Compound, Space group, System, Theory, Result
FeAl5, "P21/m, No. 11", -, r2SCAN meta-GGA, lattice parameter a 3.060 angstrom; b lattice parameter 8.275 angstrom; unit-cell parameter c 6.976 angstrom
BaZnGe3, "I4mm, No. 107", -, PET-OMat-S (machine-learned potential), elastic stiffness constant C44 25.23 GPa; Voigt-Reuss-Hill Poisson ratio ν_VRH 0.323; longitudinal acoustic velocity (polycrystalline average) 3.556 km/s; transverse sound velocity vt of the polycrystalline aggregate 1.817 km/s; θD^el 212.0 K
Cd2SnGeAs4, I-42m, "(100) surface, 11.8 Å film", HSE06 hybrid DFT, E_vac − E_CBM 4.51 eV
johachidolite (CaAlB3O7), -, "neutral B vacancy (site 1 of 2), 48-atom cell", DFT (PBEsol), net spin magnetic moment per cell 3 μB; largest local spin magnetic moment μ_spin 0.430 μB